{"compound": "La6LuSe8", "space_group": "Fm-3m", "method": "DFT-PBEsol", "ν_H": 0.277, "longitudinal acoustic velocity (polycrystalline average) [km/s]": 4.210, "v_t (polycrystal) [km/s]": 2.338, "elastic-constant Debye temperature T_D [K]": 253.8}